Relaxed structures from a DFT study of B on O's site in Ta2O5 (C2/c)

They can include metastable forms and reference structures, such as a clean host or a free molecule. Learned potentials proposed many of the starting structures, and made any amorphous part.

A periodic cell (BO119Ta48, charge +5), relaxed in r2SCAN with forces of up to 0.25 eV/Å left:
168
Lattice="-12.8228 0 -0.0563 -3.7247 7.3006 -10.7666 -3.7247 -7.3006 -10.7666" pbc="T T T"
O -17.861 -0.325 -20.899
O -7.886 0.668 -19.879
O -10.588 -0.342 -19.588
O -13.09 0.26 -19.02
O -15.936 -0.228 -18.775
O -9.454 1.949 -18.635
B -8.214 1.217 -18.485
O -7.092 2.146 -18.283
O -12.012 -2.051 -18.176
O -18.383 0.228 -18.207
Ta -10.253 -1.177 -17.618
O -8.36 -0.056 -17.636
Ta -16.633 1.173 -17.605
O -14.878 1.945 -17.525
Ta -6.635 -1.244 -17.391
Ta -13.122 1.18 -17.425
O -11.25 0.349 -16.861
O -17.699 -2.075 -16.846
O -17.804 2.679 -16.825
O -7.455 -2.603 -16.27
O -13.777 -0.295 -16.335
O -10.212 -2.12 -16.055
O -16.616 0.26 -16.018
O -10.217 2.688 -16.036
O -12.734 -2.757 -15.5
O -6.351 -0.247 -15.475
O -12.724 2.078 -15.502
Ta -17.277 3.551 -14.961
Ta -10.933 -3.662 -14.921
Ta -17.304 -1.229 -14.901
O -9.068 0.543 -14.864
Ta -10.899 1.201 -14.91
O -15.526 2.896 -14.862
O -9.145 -4.351 -14.823
O -15.552 -1.94 -14.803
Ta -13.726 3.634 -14.776
Ta -7.386 -3.652 -14.722
Ta -13.767 -1.235 -14.739
Ta -7.314 1.007 -14.335
O -11.92 -0.346 -14.165
O -11.935 4.529 -14.177
O -5.54 -2.758 -14.132
O -5.539 2.054 -14.108
O -14.418 0.296 -13.662
O -8.004 2.718 -13.674
O -14.47 5.123 -13.676
O -14.477 -4.618 -13.601
O -8.034 -2.154 -13.573
O -17.367 -5.145 -13.357
O -17.32 4.562 -13.408
O -10.919 -2.692 -13.347
O -17.369 -0.243 -13.338
O -10.898 2.169 -13.347
O -7.06 -4.524 -12.785
O -13.441 -2.098 -12.802
O -13.395 2.8 -12.821
O -7.018 5.212 -12.814
O -7.065 0.301 -12.651
Ta -5.139 6.04 -12.264
Ta -11.664 -6.074 -12.225
O -9.883 -5.313 -12.164
Ta -5.183 -3.623 -12.22
O -16.25 -2.916 -12.159
Ta -11.583 -1.202 -12.24
Ta -11.56 3.675 -12.226
Ta -8.157 -6.026 -12.118
Ta -14.469 -3.618 -12.053
O -9.816 -0.507 -12.094
Ta -14.368 1.253 -12.089
Ta -5.051 1.275 -12.109
O -16.156 2.002 -12.126
Ta -8.015 3.658 -12.052
O -9.781 4.372 -12.138
Ta -14.45 6.059 -12.106
Ta -8.109 -1.364 -11.903
O -12.604 0.345 -11.478
O -6.162 2.775 -11.461
O -12.599 5.226 -11.482
O -12.673 -4.539 -11.441
O -6.222 -2.113 -11.422
O -15.147 -0.248 -11.022
O -8.67 2.146 -10.951
O -15.099 4.601 -10.952
O -8.688 7.064 -10.955
O -8.782 -2.82 -10.892
O -15.198 -5.083 -10.826
O -11.62 -7.029 -10.65
O -11.579 2.707 -10.656
O -5.176 5.143 -10.657
O -5.183 -4.577 -10.617
O -11.59 -2.172 -10.647
O -5.157 0.256 -10.584
O -7.736 -5.219 -10.093
O -14.117 -2.746 -10.131
O -7.703 -0.39 -10.056
O -14.082 2.09 -10.115
O -7.672 4.525 -10.117
Ta -6.046 -6.094 -9.767
Ta -12.293 -3.608 -9.553
Ta -5.847 -1.255 -9.487
Ta -15.145 -1.17 -9.45
Ta -12.241 1.213 -9.533
Ta -5.828 3.658 -9.5
Ta -12.208 6.033 -9.55
Ta -15.022 -6.158 -9.362
O -10.543 -4.405 -9.387
O -4.068 -1.959 -9.407
O -10.468 0.51 -9.429
Ta -8.691 1.215 -9.358
O -4.065 2.938 -9.43
Ta -15.104 3.624 -9.385
O -10.456 5.341 -9.448
Ta -8.679 6.076 -9.389
Ta -8.803 -3.674 -9.22
O -6.846 -2.857 -8.755
O -13.279 -0.35 -8.782
O -6.848 2.114 -8.765
O -13.278 4.546 -8.785
O -13.463 -5.121 -8.716
O -9.353 2.731 -8.253
O -9.382 -2.147 -8.222
O -2.96 0.278 -8.227
O -2.978 5.141 -8.203
O -12.279 -2.685 -7.961
O -12.25 2.171 -7.954
O -5.868 -0.291 -7.919
O -5.746 4.685 -7.949
O -14.811 -2.148 -7.531
O -8.312 -4.565 -7.416
O -8.362 0.36 -7.4
O -14.769 2.788 -7.436
Ta -12.894 -1.155 -6.867
Ta -12.911 3.661 -6.856
Ta -6.541 -3.623 -6.82
Ta -6.509 1.243 -6.824
O -11.146 4.394 -6.76
O -4.715 -3.03 -6.716
O -11.146 -0.474 -6.717
O -4.736 1.942 -6.729
Ta -9.368 3.678 -6.675
Ta -2.883 -3.492 -6.573
Ta -9.358 -1.152 -6.627
Ta -2.965 1.241 -6.648
O -7.512 -2.105 -6.091
O -13.946 0.344 -6.124
O -7.529 2.802 -6.092
O -10.028 -2.706 -5.576
O -10.047 2.192 -5.56
O -3.603 -0.309 -5.548
O -13.06 -2.232 -5.347
O -12.943 2.715 -5.275
O -6.533 0.281 -5.247
O -2.763 -2.931 -4.731
O -9.038 -0.34 -4.727
O -2.641 2.118 -4.708
Ta -13.615 1.209 -4.176
O -5.424 -1.944 -4.057
Ta -7.184 -1.207 -4.122
O -11.844 0.498 -4.088
Ta -10.076 1.224 -3.99
Ta -3.671 -1.207 -3.942
O -1.813 -0.367 -3.402
O -8.231 2.11 -3.405
O -4.375 0.291 -2.904
O -7.194 -0.262 -2.548
O -9.717 0.338 -2.051
O -12.498 -0.494 -1.379
O -2.448 0.344 -0.733

A periodic cell (BO119Ta48, charge +5), relaxed in r2SCAN with forces of up to 0.22 eV/Å left:
168
Lattice="-12.8228 0 -0.0563 -3.7247 7.3006 -10.7666 -3.7247 -7.3006 -10.7666" pbc="T T T"
O -17.821 -0.323 -20.899
O -7.82 0.461 -20.205
O -10.618 -0.362 -19.554
O -13.134 0.271 -19.031
O -15.895 -0.396 -18.689
O -18.453 0.263 -18.306
O -12.093 -2.091 -18.198
Ta -16.563 1.104 -17.864
Ta -10.266 -1.239 -17.605
O -8.503 -0.476 -17.565
Ta -6.744 -1.187 -17.498
O -14.911 1.909 -17.475
Ta -13.112 1.168 -17.425
O -11.306 0.33 -16.859
O -17.647 -1.98 -16.812
O -17.973 2.453 -16.677
O -13.81 -0.299 -16.319
O -7.279 -2.501 -16.164
O -10.235 -2.175 -16.032
O -17.016 0.446 -15.951
O -10.183 2.668 -16.003
O -6.551 0.508 -15.775
B -18.156 1.313 -15.695
O -12.728 -2.782 -15.504
O -12.775 2.089 -15.488
Ta -10.908 -3.681 -14.91
Ta -17.178 -1.416 -14.917
Ta -11.027 1.262 -14.941
O -15.569 2.963 -14.864
Ta -17.279 3.795 -14.916
O -9.112 -4.354 -14.838
O -15.465 -2.025 -14.79
O -9.262 0.38 -14.793
Ta -7.358 -3.658 -14.696
Ta -13.67 -1.243 -14.727
Ta -13.797 3.701 -14.747
Ta -7.664 1.1 -14.273
O -5.461 2.005 -14.311
O -11.935 -0.356 -14.158
O -11.93 4.527 -14.177
O -5.465 -2.784 -14.122
O -14.446 0.274 -13.68
O -8.047 2.813 -13.717
O -14.438 -4.601 -13.624
O -7.988 -2.148 -13.569
O -14.46 5.169 -13.644
O -17.432 -0.281 -13.449
O -17.335 -5.149 -13.349
O -10.899 -2.691 -13.343
O -10.911 2.145 -13.33
O -17.315 4.611 -13.315
O -7.015 -4.501 -12.778
O -13.403 -2.085 -12.791
O -13.409 2.8 -12.826
O -7.004 5.223 -12.79
O -7.081 0.316 -12.695
Ta -11.574 3.671 -12.261
Ta -11.6 -6.06 -12.209
O -16.22 -2.913 -12.152
Ta -11.541 -1.192 -12.227
Ta -5.086 1.195 -12.164
O -16.186 1.94 -12.182
O -9.786 4.372 -12.159
Ta -5.204 6.157 -12.165
O -9.823 -5.346 -12.122
Ta -5.147 -3.672 -12.149
Ta -14.442 -3.628 -12.066
O -9.776 -0.505 -12.09
Ta -14.391 1.237 -12.116
Ta -14.486 6.145 -12.062
Ta -8.056 -6.042 -12.037
Ta -8.018 3.729 -11.976
Ta -8.077 -1.398 -11.88
O -12.588 0.354 -11.501
O -6.162 2.742 -11.54
O -12.594 5.219 -11.486
O -12.606 -4.51 -11.447
O -6.194 -2.123 -11.417
O -15.123 -0.264 -11.028
O -8.666 2.143 -10.983
O -15.102 4.616 -10.956
O -15.117 -5.091 -10.908
O -8.77 -2.834 -10.892
O -8.704 7.028 -10.941
O -11.578 2.733 -10.667
O -11.596 -7.016 -10.616
O -5.165 -4.608 -10.575
O -11.535 -2.143 -10.625
O -5.131 0.234 -10.626
O -5.199 5.139 -10.632
O -7.695 -5.233 -10.067
O -14.084 -2.75 -10.105
O -7.671 -0.388 -10.074
O -14.085 2.086 -10.141
O -7.693 4.506 -10.14
Ta -12.257 -3.584 -9.566
Ta -12.221 1.236 -9.567
Ta -12.241 6.001 -9.647
Ta -5.877 -6.107 -9.483
Ta -5.837 -1.267 -9.47
O -10.464 0.508 -9.46
O -4.054 2.897 -9.454
Ta -5.81 3.611 -9.525
O -10.483 5.331 -9.488
Ta -15.179 -6.124 -9.385
O -10.513 -4.409 -9.38
O -4.048 -1.953 -9.39
Ta -15.13 -1.171 -9.449
Ta -8.681 1.208 -9.376
Ta -15.101 3.605 -9.416
Ta -8.71 6.081 -9.364
Ta -8.752 -3.758 -9.243
O -13.25 -0.332 -8.805
O -6.847 2.076 -8.806
O -13.303 4.544 -8.797
O -13.255 -5.206 -8.709
O -6.84 -2.809 -8.727
O -9.356 2.699 -8.27
O -9.352 -2.174 -8.235
O -2.929 0.299 -8.238
O -3.031 5.102 -8.223
O -2.953 -4.673 -8.083
O -12.272 -2.674 -7.96
O -12.259 2.181 -7.974
O -5.853 4.576 -7.96
O -5.851 -5.166 -7.899
O -5.823 -0.277 -7.925
O -14.772 -2.051 -7.49
O -8.356 -4.546 -7.368
O -8.332 0.348 -7.428
O -14.772 2.812 -7.436
Ta -12.841 -1.079 -6.927
Ta -12.928 3.668 -6.875
Ta -6.503 -3.643 -6.817
O -11.099 -0.443 -6.753
Ta -6.504 1.247 -6.827
O -11.155 4.368 -6.772
Ta -2.87 -3.464 -6.684
O -4.688 -3.019 -6.664
Ta -9.31 -1.19 -6.668
O -4.727 1.959 -6.742
Ta -9.381 3.649 -6.687
Ta -2.961 1.252 -6.649
O -7.515 -2.103 -6.08
O -13.918 0.371 -6.131
O -7.53 2.78 -6.095
O -10.046 -2.684 -5.57
O -10.04 2.169 -5.557
O -3.599 -0.285 -5.549
O -12.99 -2.176 -5.376
O -6.514 0.283 -5.254
O -12.95 2.746 -5.28
O -2.667 -2.868 -4.721
O -9.016 -0.339 -4.723
O -2.626 2.12 -4.709
Ta -13.598 1.212 -4.173
O -5.41 -1.923 -4.055
Ta -7.182 -1.199 -4.124
O -11.829 0.506 -4.091
Ta -10.047 1.204 -3.986
Ta -3.654 -1.194 -3.948
O -1.786 -0.357 -3.392
O -8.203 2.093 -3.389
O -4.306 0.291 -2.852
O -7.19 -0.267 -2.538
O -9.701 0.354 -2.03
O -12.516 -0.454 -1.392
O -2.485 0.372 -0.687

A periodic cell (BO49Ta20, charge +5), relaxed in r2SCAN with forces of up to 0.30 eV/Å left:
70
Lattice="6.4114 -7.3006 0.0282 -7.7548 -2.4335 5.341 -5.068 -7.3006 -5.3974" pbc="T T T"
Ta -0.69 -13.454 -4.09
O -5.354 -6.855 -4.052
Ta -3.607 -6.06 -4.022
Ta -3.533 -10.946 -3.935
O -1.825 -14.985 -3.421
O -1.75 -10.089 -3.417
O -4.331 -9.432 -3.027
O 2.108 -11.875 -2.813
O -7.129 -9.953 -2.658
O -0.771 -7.553 -2.576
O -0.774 -12.463 -2.549
O -3.286 -11.809 -2.055
O 3.068 -9.23 -2.094
O -3.261 -6.937 -2.087
Ta -1.383 -10.933 -1.459
Ta -7.815 -8.474 -1.493
Ta -4.286 -8.473 -1.454
Ta -1.438 -6.059 -1.512
O -6.109 -12.653 -1.41
Ta 2.272 -10.77 -1.387
O -6.056 -7.749 -1.425
Ta -4.329 -13.336 -1.34
O 0.37 -5.433 -1.334
O 0.417 -10.379 -1.244
Ta 2.043 -6.269 -0.914
O -2.51 -14.25 -0.769
O -2.447 -9.358 -0.76
O -8.862 -11.828 -0.725
O 3.96 -6.948 -0.691
O -2.567 -4.531 -0.693
O -4.975 -9.948 -0.284
O -4.993 -14.835 -0.219
O 1.478 -7.9 -0.193
O 1.434 -2.799 -0.225
O -1.595 -2.145 0.026
O -7.843 -14.361 0.138
O -1.485 -11.863 0.129
O -7.839 -9.454 0.073
O -1.425 -6.995 0.098
O -3.968 -7.617 0.497
O -4.014 -12.474 0.586
O -10.372 -10.078 0.56
O 2.421 -5.33 0.728
O -4.203 -3.196 0.816
Ta -2.049 -8.505 1.117
O -6.882 -6.846 1.15
Ta -8.611 -6.04 1.138
Ta -8.462 -10.942 1.183
Ta -1.881 -3.62 1.188
Ta -4.912 -10.913 1.257
O -0.232 -4.446 1.319
O -6.692 -11.587 1.359
O -0.368 -9.291 1.394
Ta 1.37 -8.535 1.623
B -4.38 -4.261 1.734
Ta -5.234 -7.279 1.815
O -3.156 -10.039 1.94
O -9.568 -7.617 1.931
O -3.234 -5.011 1.973
O -5.563 -9.071 2.369
O 0.663 -7.007 2.449
O -5.517 -4.559 2.393
O -2.328 -7.493 2.678
O -8.589 -5.123 2.752
O -4.613 -2.151 3.31
O -4.738 -6.934 3.595
Ta -2.726 -10.848 3.818
O -0.973 -10.214 4.012
Ta -2.788 -6.099 3.981
Ta -5.656 -3.701 4.208

A periodic cell (BO119Ta48, charge +5), relaxed in r2SCAN:
168
Lattice="-12.8228 0 -0.0563 -3.7247 7.3006 -10.7666 -3.7247 -7.3006 -10.7666" pbc="T T T"
O -17.826 -0.359 -20.914
O -7.777 0.469 -20.196
O -10.589 -0.352 -19.567
O -13.125 0.28 -19.047
O -15.981 -0.3 -18.748
O -12.079 -2.079 -18.199
O -18.495 0.308 -18.235
Ta -16.643 1.169 -17.677
Ta -10.239 -1.198 -17.604
Ta -6.688 -1.258 -17.513
O -8.446 -0.509 -17.528
O -14.905 1.927 -17.526
Ta -13.142 1.156 -17.421
O -17.656 -2.1 -16.887
O -11.297 0.333 -16.887
O -17.769 2.726 -16.835
O -7.339 -2.685 -16.279
O -13.796 -0.321 -16.339
O -16.643 0.253 -16.062
O -10.231 -2.163 -16.035
O -10.243 2.703 -16.012
O -6.338 -0.336 -15.584
O -12.739 -2.786 -15.51
O -12.772 2.072 -15.507
O -6.564 4.138 -15.302
Ta -17.23 -1.269 -15
O -9.258 0.445 -14.98
Ta -17.086 3.68 -14.991
Ta -10.87 -3.676 -14.918
Ta -11.015 1.264 -14.928
O -9.082 -4.309 -14.767
Ta -7.255 -3.753 -14.765
O -15.515 -1.982 -14.792
O -15.437 2.866 -14.841
Ta -13.679 3.715 -14.764
Ta -13.725 -1.247 -14.725
B -6.761 3.079 -14.374
Ta -7.659 -0.123 -14.306
O -5.53 -2.761 -14.154
O -11.94 -0.351 -14.171
O -11.894 4.514 -14.194
O -5.633 2.311 -14.148
O -14.437 -4.611 -13.653
O -7.976 -1.863 -13.671
O -14.443 0.28 -13.682
O -7.905 2.825 -13.715
O -14.433 5.154 -13.677
O -17.363 -5.15 -13.392
O -10.906 -2.693 -13.355
O -4.676 -0.203 -13.421
O -17.261 4.632 -13.433
O -10.888 2.15 -13.326
O -7.06 -4.438 -12.788
O -13.412 -2.095 -12.805
O -13.387 2.792 -12.818
O -6.992 5.202 -12.798
O -7.122 0.393 -12.585
Ta -11.603 -6.081 -12.223
Ta -5.149 -3.654 -12.21
O -16.219 -2.92 -12.171
Ta -11.573 -1.213 -12.228
O -16.23 1.926 -12.204
Ta -11.584 3.671 -12.231
Ta -5.167 6.101 -12.206
O -9.817 -5.35 -12.122
Ta -14.442 -3.651 -12.088
O -9.764 -0.541 -12.116
Ta -5.172 1.216 -12.146
Ta -14.431 1.256 -12.124
O -9.791 4.375 -12.15
Ta -14.453 6.113 -12.083
Ta -8.058 -6.001 -11.976
Ta -8.058 3.686 -11.932
Ta -8.105 -1.379 -11.634
O -12.606 -4.527 -11.479
O -12.59 0.343 -11.51
O -6.176 2.769 -11.456
O -12.583 5.212 -11.498
O -6.217 -2.115 -11.422
O -15.12 -0.276 -11.05
O -8.689 2.13 -10.959
O -15.088 4.567 -11.004
O -8.696 7.033 -10.959
O -15.12 -5.123 -10.944
O -8.8 -2.904 -10.902
O -11.57 -2.181 -10.653
O -11.552 2.721 -10.651
O -11.593 -7.037 -10.648
O -5.178 -4.609 -10.638
O -5.164 0.23 -10.612
O -5.16 5.121 -10.649
O -14.076 2.053 -10.164
O -7.69 -5.234 -10.094
O -14.085 -2.777 -10.133
O -7.685 4.521 -10.144
O -7.712 -0.408 -10.016
Ta -12.267 -3.669 -9.557
Ta -12.222 1.214 -9.593
Ta -12.229 6.027 -9.574
Ta -5.812 -6.128 -9.528
Ta -15.091 -1.205 -9.485
O -10.455 0.486 -9.456
Ta -5.786 3.621 -9.518
O -10.462 5.344 -9.463
Ta -15.095 -6.138 -9.41
O -10.502 -4.431 -9.385
O -4.023 -1.989 -9.398
Ta -5.779 -1.286 -9.447
O -4.044 2.885 -9.443
Ta -15.081 3.595 -9.439
Ta -8.697 6.098 -9.361
Ta -8.722 1.277 -9.291
Ta -8.745 -3.797 -9.174
O -13.296 -5.209 -8.788
O -13.252 -0.361 -8.823
O -6.838 2.076 -8.785
O -13.274 4.499 -8.826
O -6.831 -2.811 -8.743
O -9.344 -2.166 -8.271
O -2.943 0.265 -8.283
O -9.371 2.742 -8.256
O -2.979 5.094 -8.298
O -2.976 -4.644 -8.146
O -12.259 -2.696 -7.976
O -12.249 2.139 -7.994
O -5.846 4.597 -7.96
O -5.843 -5.161 -7.943
O -5.807 -0.29 -7.915
O -14.759 -2.048 -7.511
O -14.76 2.748 -7.457
O -8.361 -4.558 -7.377
O -8.329 0.36 -7.425
Ta -12.818 -1.11 -6.955
Ta -12.927 3.626 -6.882
Ta -6.426 -3.654 -6.826
O -11.082 -0.476 -6.754
Ta -6.48 1.265 -6.834
O -11.155 4.361 -6.77
Ta -2.778 -3.527 -6.742
Ta -9.275 -1.208 -6.681
Ta -2.928 1.178 -6.691
O -4.696 1.915 -6.72
O -4.638 -3.069 -6.616
Ta -9.375 3.71 -6.641
O -7.495 -2.091 -6.113
O -13.897 0.356 -6.15
O -7.505 2.786 -6.096
O -10.029 -2.707 -5.603
O -3.534 -0.376 -5.56
O -10.021 2.158 -5.582
O -13.039 -2.154 -5.37
O -6.489 0.29 -5.258
O -12.931 2.687 -5.291
O -9.001 -0.355 -4.743
O -2.621 2.052 -4.729
Ta -7.149 -1.196 -4.154
Ta -13.532 1.162 -4.191
O -11.785 0.467 -4.08
O -5.398 -1.931 -4.032
Ta -10 1.206 -4.01
Ta -3.689 -1.098 -3.862
O -1.785 -0.375 -3.413
O -8.189 2.085 -3.416
O -4.326 0.359 -2.872
O -7.175 -0.271 -2.566
O -9.687 0.341 -2.045
O -12.489 -0.484 -1.411
O -2.458 0.349 -0.716

A periodic cell (BO49Ta20, charge +4, atomic moments summing to 0.8 μB), relaxed in r2SCAN with forces of up to 0.33 eV/Å left:
70
Lattice="6.4114 -7.3006 0.0282 -7.7548 -2.4335 5.341 -5.068 -7.3006 -5.3974" pbc="T T T"
Ta -0.777 -13.417 -4.126
O -5.429 -6.87 -4.095
Ta -3.659 -11.013 -4.015
Ta -3.702 -6.104 -4
O -1.79 -14.999 -3.409
O -1.811 -10.082 -3.407
O -4.371 -9.483 -2.945
O 2.076 -11.983 -2.732
O -0.794 -12.451 -2.553
O -7.197 -10.03 -2.512
O -0.687 -7.702 -2.541
O -3.236 -7.033 -2.164
O 3.093 -9.369 -2.07
O -3.298 -11.806 -2.044
Ta -1.356 -6.188 -1.723
Ta -1.478 -10.944 -1.503
O -6.08 -12.638 -1.424
Ta -7.866 -8.466 -1.413
Ta -4.343 -8.478 -1.436
O -6.106 -7.75 -1.449
Ta -4.324 -13.373 -1.336
Ta 2.167 -10.801 -1.305
O 0.357 -10.348 -1.3
O 0.294 -5.386 -1.304
Ta 2.055 -6.179 -1.179
O -8.845 -11.867 -0.78
O -2.505 -14.239 -0.724
O -2.46 -9.293 -0.69
O 3.937 -6.987 -0.676
O -2.817 -4.907 -0.513
O -4.99 -14.839 -0.181
O -4.933 -9.826 -0.151
O 1.403 -7.693 -0.176
O 1.449 -2.738 -0.192
O -1.521 -2.248 0.049
O -7.807 -14.371 0.108
O -1.476 -11.835 0.125
O -7.857 -9.457 0.137
O -1.764 -6.863 0.197
O -4.096 -6.97 0.386
B -2.943 -6.052 0.466
O -4.02 -12.472 0.62
O -10.36 -10.085 0.578
O -4.001 -2.905 0.644
O 2.444 -5.268 0.694
Ta -8.524 -11.053 1.093
O -6.748 -11.7 1.244
Ta -1.987 -8.702 1.211
Ta -8.645 -5.988 1.154
Ta -5.023 -10.894 1.338
O -6.957 -6.903 1.252
O -0.366 -4.395 1.295
Ta -2.095 -3.584 1.301
O -0.286 -9.331 1.353
Ta 1.507 -8.556 1.484
Ta -5.305 -6.29 1.821
O -3.057 -5.357 1.81
O -3.116 -10.087 1.969
O -9.593 -7.631 2.012
O -5.62 -9.427 2.487
O 0.735 -7.06 2.489
O -5.677 -4.569 2.457
O -2.178 -7.623 2.733
O -8.564 -5.119 2.781
O -4.613 -2.106 3.34
O -4.62 -6.983 3.477
Ta -2.744 -10.892 3.901
Ta -2.719 -6.159 3.923
O -0.998 -10.198 4.031
Ta -5.649 -3.623 4.121

A periodic cell (BO49Ta20, charge +5), relaxed in HSE06 with forces of up to 0.33 eV/Å left:
70
Lattice="6.4114 -7.3006 0.0282 -7.7548 -2.4335 5.341 -5.068 -7.3006 -5.3974" pbc="T T T"
Ta -0.752 -13.403 -4.188
Ta -3.685 -11.007 -4.084
O -5.399 -6.805 -4.072
Ta -3.716 -5.985 -3.808
O -1.808 -14.969 -3.372
O -1.66 -10.08 -3.342
O -4.211 -9.51 -2.932
O 2.018 -11.866 -2.708
O -0.751 -12.484 -2.562
O -7.138 -9.989 -2.573
O -0.737 -7.574 -2.55
O -3.264 -6.962 -2.052
O -3.261 -11.867 -2.036
O 3.181 -9.351 -2.034
Ta -1.579 -11.026 -1.639
Ta -7.759 -8.477 -1.454
Ta -1.395 -6.134 -1.451
O -6.047 -12.699 -1.354
Ta -4.24 -8.559 -1.368
O -6.016 -7.804 -1.39
O 0.342 -5.412 -1.319
Ta -4.298 -13.462 -1.222
Ta 2.33 -10.774 -1.228
Ta 2.083 -6.199 -1.2
O 0.383 -10.652 -0.835
O -2.406 -14.231 -0.698
O -8.843 -11.817 -0.684
O -2.445 -9.401 -0.72
O 3.97 -6.992 -0.666
O -2.648 -4.625 -0.637
O -4.951 -10.008 -0.235
O 1.493 -2.745 -0.242
O -4.927 -14.873 -0.094
O 1.428 -7.671 -0.141
O -7.871 -14.35 0.069
O -7.846 -9.475 0.102
O -1.382 -7.095 0.133
O -1.427 -2.237 0.072
O -1.351 -11.709 0.265
O -3.874 -12.492 0.622
B -0.087 -11.02 0.573
O -3.944 -7.601 0.575
O -10.385 -10.04 0.692
O 2.452 -5.247 0.68
O -3.875 -2.752 0.651
Ta -8.336 -10.979 1.228
O -0.291 -9.591 1.235
Ta -2.057 -8.566 1.19
Ta -8.534 -6.128 1.243
Ta -4.855 -10.889 1.346
O -6.744 -6.839 1.269
O -5.596 -4.522 1.28
O -0.352 -4.396 1.276
Ta -2.135 -3.671 1.301
O -6.634 -11.683 1.417
Ta 1.514 -8.509 1.515
Ta -4.955 -6.319 1.57
O -3.092 -10.079 1.973
O -9.551 -7.597 2.035
O -3.197 -5.201 2.05
O -5.574 -9.43 2.495
O 0.689 -7.146 2.58
O -2.177 -7.579 2.745
O -8.491 -5.127 2.775
O -4.594 -2.178 3.318
O -4.744 -6.883 3.352
Ta -2.662 -10.938 3.946
Ta -2.726 -6.066 3.908
O -7.294 -2.978 3.959
Ta -5.529 -3.473 4.424

A periodic cell (BO49Ta20, charge +4, net moment 1 μB), relaxed in HSE06 with forces of up to 0.61 eV/Å left:
70
Lattice="6.4114 -7.3006 0.0282 -7.7548 -2.4335 5.341 -5.068 -7.3006 -5.3974" pbc="T T T"
Ta -0.754 -13.446 -4.116
O -5.393 -6.819 -4.082
Ta -3.498 -10.978 -3.978
Ta -3.657 -6.057 -3.978
O -1.824 -14.976 -3.399
O -1.744 -10.087 -3.411
O -4.284 -9.47 -2.976
O 2.077 -11.925 -2.761
O -7.16 -9.969 -2.68
O -0.785 -12.456 -2.582
O -0.776 -7.561 -2.591
O -3.266 -11.823 -2.051
O 3.122 -9.334 -2.076
O -3.28 -6.967 -2.082
Ta -7.82 -8.491 -1.491
Ta -1.443 -6.085 -1.512
O -6.095 -12.663 -1.386
Ta -1.394 -10.96 -1.441
Ta 2.255 -10.803 -1.361
Ta -4.281 -8.523 -1.417
O -6.059 -7.809 -1.419
Ta -4.313 -13.305 -1.259
O 0.409 -10.389 -1.25
O 0.331 -5.439 -1.313
Ta 2.055 -6.238 -1.146
O -2.494 -14.276 -0.74
O -8.867 -11.84 -0.723
O -2.451 -9.392 -0.734
O 3.978 -6.964 -0.697
O -2.571 -4.541 -0.665
O -4.967 -9.998 -0.272
O -4.976 -14.826 -0.162
O 1.508 -7.781 -0.162
O 1.464 -2.766 -0.213
O -7.865 -9.499 0.047
O -1.553 -2.155 0.033
O -7.838 -14.358 0.111
O -1.442 -11.919 0.113
O -1.476 -7.016 0.08
O -3.972 -12.469 0.623
O -10.384 -10.071 0.581
O -4.012 -7.648 0.551
O 2.47 -5.28 0.662
O -4.19 -3.13 0.795
Ta -8.442 -10.97 1.195
Ta -2.094 -8.499 1.15
O -6.875 -6.901 1.236
Ta -8.618 -6.06 1.174
Ta -1.872 -3.612 1.169
O -6.702 -11.647 1.341
Ta -4.966 -10.837 1.327
O -0.226 -4.411 1.325
O -0.377 -9.225 1.377
Ta 1.348 -8.447 1.594
Ta -5.126 -6.582 1.608
B -4.407 -4.251 1.634
O -3.126 -10.054 1.966
O -9.591 -7.614 1.968
O -3.261 -5.012 1.958
O -5.514 -4.559 2.399
O -5.603 -9.361 2.462
O 0.691 -6.982 2.519
O -2.248 -7.458 2.685
O -8.544 -5.119 2.752
O -4.631 -2.144 3.294
O -4.69 -6.962 3.432
Ta -2.726 -10.856 3.828
O -0.964 -10.24 4.006
Ta -2.773 -6.105 3.986
Ta -5.63 -3.625 4.253

A periodic cell (BO49Ta20, charge +3), relaxed in HSE06 with forces of up to 0.58 eV/Å left:
70
Lattice="6.4114 -7.3006 0.0282 -7.7548 -2.4335 5.341 -5.068 -7.3006 -5.3974" pbc="T T T"
Ta -0.74 -13.419 -4.147
O -5.388 -6.815 -4.097
Ta -3.547 -10.974 -4.008
Ta -3.633 -6.084 -3.989
O -1.808 -14.967 -3.401
O -1.759 -10.088 -3.419
O -4.287 -9.474 -2.964
O 2.073 -11.961 -2.777
O -0.786 -12.462 -2.59
O -7.217 -10.015 -2.636
O -0.777 -7.581 -2.589
O -3.271 -11.822 -2.053
O -3.273 -6.985 -2.081
O 3.104 -9.387 -2.045
Ta -1.418 -10.969 -1.457
Ta -7.828 -8.504 -1.477
Ta -1.45 -6.122 -1.481
O -6.07 -12.659 -1.354
Ta -4.279 -8.544 -1.399
O -6.051 -7.833 -1.419
Ta 2.22 -10.877 -1.346
O 0.387 -10.391 -1.273
O 0.321 -5.427 -1.345
Ta -4.284 -13.298 -1.222
Ta 2.069 -6.163 -1.196
O -2.461 -14.264 -0.715
O -8.861 -11.828 -0.745
O -2.447 -9.406 -0.729
O 3.963 -6.98 -0.696
O -2.595 -4.597 -0.656
O -4.958 -14.842 -0.163
O -4.95 -10.016 -0.242
O 1.484 -2.753 -0.219
O 1.477 -7.675 -0.149
O -7.863 -14.356 0.077
O -1.472 -11.9 0.115
O -7.852 -9.486 0.073
O -1.456 -7.058 0.096
O -1.639 -2.243 0.075
O -3.964 -7.654 0.538
O -10.363 -10.071 0.589
O -3.944 -12.491 0.652
O 2.464 -5.253 0.654
O -4.239 -3.014 0.783
Ta -8.449 -10.989 1.196
Ta -2.074 -8.566 1.197
O -6.716 -6.74 1.222
Ta -8.537 -6.09 1.202
B -4.931 -4.178 1.171
O -6.704 -11.659 1.336
O -0.274 -4.391 1.328
Ta -2.008 -3.75 1.265
Ta -4.949 -10.876 1.354
O -0.336 -9.227 1.389
Ta -4.924 -6.386 1.514
Ta 1.38 -8.373 1.578
O -3.123 -10.096 1.985
O -9.558 -7.625 1.961
O -3.128 -5.242 1.989
O -5.555 -4.388 2.368
O -5.601 -9.406 2.482
O 0.696 -6.942 2.54
O -2.209 -7.562 2.744
O -8.541 -5.141 2.773
O -4.648 -2.058 3.348
O -4.701 -6.909 3.369
Ta -2.764 -10.94 3.92
Ta -2.746 -6.081 3.93
O -0.99 -10.296 4.06
Ta -5.613 -3.591 4.212
